DFT results

When the reaction O-H* + CoCp(CO)2 → O-Co(CO)2* + CpH (CoCp(CO)2 = dicarbonyl(cyclopentadienyl)cobalt) at a full inhibitor layer of acetic acid (bound by AcOH + OH* → C2H3O2* + H2O; 3.4 per nm²), less one molecule per cell, on amorphous SiO2 with 4.1 OH/nm² (1.45 nm² periodic slab model) is calculated with rev-vdW-DF2//r2SCAN+rVV10 (remark: not checked against measurements; one patch of a glass that a learned potential made; the slab has a lower form), the energy of the transition state with respect to the separated reactants is 1.45 eV, the activation energy from the adsorbed state is 2.06 eV, the ΔETS, inhibited minus uninhibited surface, each at its best site is 0.29 eV, the energy change of reaction from isolated reactants to adsorbed products is 0.66 eV and the reaction energy between isolated reactants and isolated products is 1.36 eV.
We ran rev-vdW-DF2//r2SCAN+rVV10 on the reaction MoO2(acac)2 → C10H13MoO6* + H* (by C-H scission, on the surface's metal atoms; MoO2(acac)2 = bis(acetylacetonato)dioxomolybdenum) at a full inhibitor layer of aniline (bound by aniline → C6H6N* + ½ H2; 4.5 per nm²) on bare TiN(100) surface (1.78 nm² periodic slab model) (remark: not checked against measurements; from a constrained structure, not a true saddle; its electronic state is in doubt) and found that its energy of the transition state with respect to the separated reactants is 3.15 eV, its activation energy from the adsorbed state is 3.74 eV and its ΔETS, inhibited minus uninhibited surface, each at its best site is 6.54 eV.
We ran optB88-vdW//r2SCAN+rVV10 on the reaction [C6H5N]H* + MoOCl4 → [C6H5N]MoCl4(OH)* at a full inhibitor layer of aniline (bound by aniline → C6H6N* + ½ H2; 2.7 per nm²) on clean W(110) (1.48 nm² periodic slab model) (remark: not checked against measurements) and found that its energy of the transition state with respect to the separated reactants is -2.01 eV, its activation energy from the adsorbed state is 1.02 eV and its energy change of reaction from isolated reactants to adsorbed products is -2.34 eV.
We ran r2SCAN+rVV10 on the reaction HfCl4 → HfCl3* + Cl* on amorphous HfO2 with 6.7 × 10¹⁴ F atoms/cm² (1.19 nm² periodic slab model) (remark: this method missed its lab check on barriers; a lower path may exist; an unconfirmed saddle; one patch of a glass that a learned potential made; the saddle may be that of another motion; the slab has a lower form) and found that its energy of the transition state with respect to the separated reactants is -1.43 eV.
When the reaction Al(iBu)3 → Al(iBu)2* + iBu* (Al(iBu)3 = triisobutylaluminium) at a full inhibitor layer of butanethiol (bound by BuSH → C4H9S* + ½ H2; 5.9 per nm²) on bare Mo(110) (1.54 nm² cell) is calculated with r2SCAN+rVV10 (remark: not checked against measurements; a surface atom is drawn up, over an unknown barrier; from a constrained structure, not a true saddle; its electronic state is in doubt; the inhibitors move aside, over an unknown barrier), the energy of the transition state with respect to the separated reactants is 7.72 eV, the activation energy from the adsorbed state is 8.42 eV and the ΔETS, inhibited minus uninhibited surface, each at its best site is 10.64 eV.
When the reaction O-H* + MoCl5 → O-MoCl4* + HCl on GaN(0001) with three OH and one H2O per four surface Ga atoms (1.05 nm² periodic slab model) is calculated with HSE06-D3(BJ)//r2SCAN+rVV10 (remark: r2SCAN+rVV10 missed its lab check on barriers; a higher saddle may lie on the way; other bonds change too; the polar slab has an unscreened field; the slab has a lower form), the energy of the transition state with respect to the separated reactants is -0.98 eV.
We ran HSE06-D3(BJ)//r2SCAN+rVV10 on the reaction O-H* + MoCl5 → O-MoCl4* + HCl at a full inhibitor layer of benzoic acid (bound by PhCOOH + OH* → C7H5O2* + H2O; 4.5 per nm²), less one molecule per cell, on amorphous Al2O3 with 7.2 OH/nm² (1.11 nm² periodic slab model) (remark: not checked against measurements; an unconfirmed saddle; one patch of a glass that a learned potential made; other bonds change too; the slab has a lower form) and found that its energy of the transition state with respect to the separated reactants is -0.08 eV, its activation energy from the adsorbed state is 0.81 eV and its ΔETS, inhibited minus uninhibited surface, each at its best site is 1.37 eV.
When the reaction Ru(tmm)(CO)3 → Ru(tmm)(CO)2* + CO* (Ru(tmm)(CO)3 = tricarbonyl(trimethylenemethane)ruthenium) at a full inhibitor layer of (3-aminopropyl)triethoxysilane (bound by APTES → SiC9H22NO3* + ½ H2; 1.3 per nm²) on clean Ru(0001) (1.57 nm² periodic slab model) is calculated with r2SCAN+rVV10 (remark: not checked against measurements; the inhibitors move aside, over an unknown barrier; the top may be a constrained point on the way into the layer), the energy of the transition state with respect to the separated reactants is -0.32 eV and the ΔETS, inhibited minus uninhibited surface, each at its best site is 3.62 eV.
We ran r2SCAN+rVV10 on the reaction Ru(chd)(CO)3 → Ru(chd)(CO)2* + CO* (Ru(chd)(CO)3 = tricarbonyl(1,3-cyclohexadiene)ruthenium) at a full inhibitor layer of butanethiol (bound by BuSH → C4H9S* + ½ H2; 6.1 per nm²) on clean Cu(111) (1.48 nm² periodic slab model) (remark: not checked against measurements; a surface atom is drawn up, over an unknown barrier; from a constrained structure, not a true saddle) and found that its energy of the transition state with respect to the separated reactants is 4.27 eV, its activation energy from the adsorbed state is 4.64 eV and its ΔETS, inhibited minus uninhibited surface, each at its best site is 5.32 eV.
When the reaction N-H* + MoCp2H2 → N-MoH2(C5H5)* + CpH (MoCp2H2 = bis(cyclopentadienyl)dihydridomolybdenum) at a full inhibitor layer of acetic acid (bound by AcOH + NH2* → C2H3O2* + NH3; 4.3 per nm²), less one molecule per cell, on amorphous Si3N4 with 4.3 NH2 and 4.3 NH per nm² (1.16 nm² cell) is calculated with ωB97M-V//r2SCAN+rVV10 (remark: not checked against measurements; its edge-sharing tetrahedra may be unusually reactive; one patch of a glass that a learned potential made; the slab has a lower form), the energy of the transition state with respect to the separated reactants is 2.99 eV, the activation energy from the adsorbed state is 4.00 eV, the ΔETS, inhibited minus uninhibited surface, each at its best site is 1.20 eV, the energy change of reaction from isolated reactants to adsorbed products is 2.08 eV and the reaction energy between isolated reactants and isolated products is 2.37 eV.
When the reaction Mo(PhEt)2 → Mo(PhEt)* + PhEt (Mo(PhEt)2 = bis(ethylbenzene)molybdenum) on hydrogen-terminated 4H-SiC(0001) surface with one H bonded to each topmost Si (0.98 nm² periodic slab model) is calculated with r2SCAN+rVV10 (remark: this method missed its lab check on barriers; a lower path may exist; a structure isn't fully relaxed; on the hexagonally stacked one of this polytype's two terraces), the energy of the transition state with respect to the separated reactants is 1.45 eV.
We ran r2SCAN+rVV10 on the reaction MoO2Cl2 → MoO2Cl* + Cl* at a full inhibitor layer of acetic acid (bound by AcOH → C2H3O2* + ½ H2; 7.2 per nm²) on clean Pt(111) (1.67 nm² periodic slab model) (remark: not checked against measurements; an inhibitor lifts off the surface, over an unknown barrier; from a constrained structure, not a true saddle; includes a rearrangement of the surface; the inhibitors move aside, over an unknown barrier; the top may be a constrained point on the way into the layer) and found that its energy of the transition state with respect to the separated reactants is 0.39 eV and its ΔETS, inhibited minus uninhibited surface, each at its best site is 1.98 eV.
We ran RPBE//r2SCAN+rVV10 on the reaction C4H12NSi* + NH3 → C4H14N2Si + H* at a full inhibitor layer of bis(dimethylamino)dimethylsilane (bound by SiMe2(NMe2)2 → SiC4H12N* + C2H6N*; 1.3 per nm²) on bare TaN(100) (cubic, distorted) (1.54 nm² periodic slab model) (remark: r2SCAN+rVV10 missed its lab check on layers' densities and losses; from a constrained structure, not a true saddle; its electronic state is in doubt; the ideal slab's distortion is peculiar to this cell) and found that its energy of the transition state with respect to the separated reactants is 2.38 eV.
We ran r2SCAN+rVV10 on the reaction O-H* + Hf(NMe2)4 → O-Hf(NMe2)3* + HNMe2 (Hf(NMe2)4 = tetrakis(dimethylamido)hafnium) at a full inhibitor layer of butanethiol (bound by BuSH + OH* → C4H9S* + H2O; 3.8 per nm²), less one molecule per cell, on disordered RuO2/Ru(0001) with 3.8 OH nm⁻², a stand-in for ruthenium's native oxide (1.57 nm² periodic slab model) (remark: not checked against measurements; an unconfirmed saddle; its electronic state is in doubt; one patch of a glass that a learned potential made; the reference layer relaxed to a lower form) and found that its energy of the transition state with respect to the separated reactants is 0.09 eV and its ΔETS, inhibited minus uninhibited surface, each at its best site is 3.42 eV.
When the reaction O-H* + HfCl4 → O-HfCl3* + HCl at a full inhibitor layer of aniline (bound by aniline + OH* → C6H6N* + H2O; 3.3 per nm²) on hydroxylated hexagonal La2O3(0001), with 10.0 OH per nm² (1.20 nm² cell) is calculated with optB88-vdW//r2SCAN+rVV10 (remark: not checked against measurements; from a constrained structure, not a true saddle; the slab has a lower form; the surface has many forms, and lower ones may exist), the energy of the transition state with respect to the separated reactants is 0.46 eV, the activation energy from the adsorbed state is 1.21 eV and the ΔETS, inhibited minus uninhibited surface, each at its best site is 2.78 eV.